| formula | case | theory | remark | work function change upon coating (vacuum level shift, no band bending) [eV] |
|---|---|---|---|---|
| OH-covered (0001) face of α-Al2O3 bearing 15.3 bridging OH groups per square nanometre | ordered monolayer of the aminosilane C14H16F17NSi (O-H* + R-SiMe2(NMe2) → O-SiMe2R* + HNMe2, R = 1H,1H,2H,2H-perfluorodecyl), molecular coverage 2.56 nm⁻², 2 per periodic cell | r²SCAN+rVV10 on rev-vdW-DF2 geometries | this kind of calculation missed its lab check; such changes were mostly too negative | 1.24 |